Simulation summary

| formula | symmetry | theory | calculated band gap [eV] |
|---|---|---|---|
| Sc1 Zn2 Zr1 | P4/mmm | HSEsol+SOC | 0.00 |